Calculated properties

- GeSiCSn (Cc): hybrid DFT (HSE06) calculated smallest direct gap 0.472 eV
- ordered Cs₁.₅Rb₀.₅PdTeSe (P1, no. 1): hybrid DFT (HSE06) calculated band-gap energy 1.50 eV
- Cd₃GeN (Pm3̄m, no. 221), keeping the Mg₃GeN lattice: DFT (PBEsol) electronic DOS in a window of about ±0.2 eV centered on the Fermi energy 0.394 states/eV per atom
- ordered Cd₀.₄Zn₀.₆S₀.₄Te₀.₆ (R3m, no. 160), under biaxial strain of +2.4% in the (0001) plane, other dimensions fixed: DFT (PBEsol) (remark: without LO-TO splitting) highest phonon wavenumber at q = 0 (without LO–TO splitting) 299 cm⁻¹
- BaSr2CaTe4 (P2/m), -0.5% biaxial strain in the (100) plane: DFT (PBEsol) ΔE vs. the undeformed cell 0.317 meV/atom, mean biaxial stress (tension positive) -0.281 GPa
- Sn4GeSeTe4 (R3m): SevenNet-0 (machine-learned potential) formation energy -0.29 eV/atom
- BaCu₂SiS₃Se (P1, no. 1), keeping the BaCu₂GeS₃Se lattice: hybrid DFT (HSE06) calculated band-gap energy 2.46 eV
- Ti2NSb (P63/mmc): PBEsol+DMFT maximum PM-phase persistent d-shell moment 0.108 μ_B, largest equal-time local magnetic moment of any d shell 1.572 μ_B, quasiparticle mass enhancement 1.163